crystal	symmetry	case	functional	remark	result
C6Si5Zr	P3m1	-	DFT-PBEsol	doubtful	hole effective mass (harmonic mean over directions) 0.573 m0
ordered PbS0.2Te0.8	I4/mmm	-	DFT-PBE	-	hole effective mass (harmonic mean over directions) 0.142 m0; Hill shear modulus 23.38 GPa; Young's modulus E in the Hill approximation 58.55 GPa; stiffness matrix element C11 70.21 GPa; stiffness matrix element C12 40.53 GPa
ordered AlAs0.5Sb0.5	P-4m2	-	DFT-r2SCAN	-	hole effective mass (harmonic mean over directions) 0.221 m0; Hill shear modulus 37.86 GPa; Young's modulus E in the Hill approximation 95.00 GPa; stiffness matrix element C11 122.1 GPa; stiffness matrix element C12 24.47 GPa
AgLiP2S6	C2	biaxially strained by -0.5% in the (010) plane	DFT-PBEsol	doubtful	hole effective mass (harmonic mean over directions) 0.958 m0
GeCO4	F-43m	-	LAK	doubtful	hole effective mass (harmonic mean over directions) 1.919 m0
ordered Sc0.6In0.4N	R-3m	biaxially strained by +3% in the (0001) plane	DFT-PBE	-	hole effective mass (harmonic mean over directions) 0.606 m0
lanthanum scandium telluride (LaScTe3)	P3m1	-	LDA+SOC	-	hole effective mass (harmonic mean over directions) 0.747 m0
Ge2SbScTe5	P3m1	-	rev-vdW-DF2	-	hole effective mass (harmonic mean over directions) 0.112 m0
tantalum niobium oxide (TaNbO5)	Pm	biaxially strained by -0.8% in the (001) plane	DFT-PBEsol	doubtful	hole effective mass (harmonic mean over directions) 2.099 m0
magnesium indium gallium oxide (Mg3InGaO6)	R3m	-	DFT-r2SCAN	doubtful	hole effective mass (harmonic mean over directions) 2.268 m0
Y2TaNbO8	C2	-	DFT-PBEsol	-	hole effective mass (harmonic mean over directions) 1.786 m0
SrPbTi2O6	P4/mmm	-	DFT-PBE	doubtful	hole effective mass (harmonic mean over directions) 1.443 m0
silver(III) oxide	Fdd2	-0.5% strain applied along the [001] axis	DFT-PBEsol	-	hole effective mass (harmonic mean over directions) 2.725 m0; ΔE vs. the undeformed cell 0.017 meV atom⁻¹; uniaxial normal stress (compression negative) -0.204 GPa
ordered Sc0.5Al0.5N	P4/mmm	biaxially strained by -1.6% in the (110) plane	WC	-	hole effective mass (harmonic mean over directions) 0.265 m0
SeTeW	P-6m2	biaxially strained by +3% in the (0001) plane	PBE+D3(BJ)	-	hole effective mass (harmonic mean over directions) 0.786 m0; ΔE vs. the undeformed cell 22.55 meV atom⁻¹; mean in-plane stress σ_∥ (positive = tensile) 5.265 GPa
cesium indium oxide (CsInO2)	P63/mmc	-	DFT-PBEsol	-	hole effective mass (harmonic mean over directions) 0.833 m0
GeLi2O6Te	R3	biaxially strained by -1.5% in the (11-20) plane	DFT (LDA)	doubtful	hole effective mass (harmonic mean over directions) 1.927 m0
copper aluminum ditelluride	-	two-dimensional structure, in-plane uniaxial ε = +3%, ⊥ shortest lattice translation	DFT-PBEsol	doubtful	hole effective mass (harmonic mean over directions) 0.368 m0
vacancy-ordered double perovskite cesium tellurium chloride	Fm-3m	-	revPBE	-	hole effective mass (harmonic mean over directions) 2.246 m0
BaSr2Ti3O9	P4/mmm	-	LAK	doubtful	hole effective mass (harmonic mean over directions) 1.216 m0
N8Si5Zr	I-4	biaxially strained by +1.5% in the (001) plane	GFN1-xTB (tight binding)	doubtful	hole effective mass (harmonic mean over directions) 3.220 m0
ordered W0.5Mo0.5S2	Cm	biaxially strained by -3.6% in the (100) plane	r2SCAN+D3(BJ)	-	hole effective mass (harmonic mean over directions) 0.886 m0; ΔE vs. the undeformed cell 47.34 meV atom⁻¹; mean in-plane stress σ_∥ (positive = tensile) -12.29 GPa
BaCdOSe	Pm	-	DFT-PBE	-	hole effective mass (harmonic mean over directions) 0.356 m0
Cd2Sc2InGaO8	C2/m	-1% biaxial strain in the (010) plane	SCAN	doubtful	hole effective mass (harmonic mean over directions) 1.510 m0
Ga2NbSbO8	Cm	-	DFT-r2SCAN	doubtful	hole effective mass (harmonic mean over directions) 6.734 m0
mercury phosphide (HgP4)	P21/c	-	AM05	-	hole effective mass (harmonic mean over directions) 0.310 m0
ordered WS1.25Se0.75	Pm	+3% biaxial strain in (001), no Poisson relaxation	GFN1-xTB (tight binding)	doubtful: it relaxed to a cell whose proportions differ from the given one's by over 8%	hole effective mass (harmonic mean over directions) 0.638 m0; ΔE vs. the undeformed cell 21.29 meV atom⁻¹; mean in-plane stress σ_∥ (positive = tensile) 6.062 GPa
ordered Sn0.5Ge0.5O2	P2/c	biaxially strained by +1% in the (001) plane	SCAN	doubtful	hole effective mass (harmonic mean over directions) 3.760 m0
ordered Ba0.5Ca0.5ZrO3	I-42m	-	DFT-PBEsol	-	hole effective mass (harmonic mean over directions) 1.276 m0
sodium platinum oxide (Na2PtO2)	Immm	biaxially strained by -1.2% in the (001) plane	DFT-PBEsol	-	hole effective mass (harmonic mean over directions) 2.630 m0
orthorhombic tridymite (silica)	C2221	+4.5% axial strain along [010] at fixed cross-section	DFT-r2SCAN	-	hole effective mass (harmonic mean over directions) 2.464 m0; ΔE vs. the undeformed cell 7.603 meV atom⁻¹; uniaxial normal stress (compression negative) 3.755 GPa
Mg2O6SiZr	R3	-	r2SCAN+rVV10	doubtful	hole effective mass (harmonic mean over directions) 1.819 m0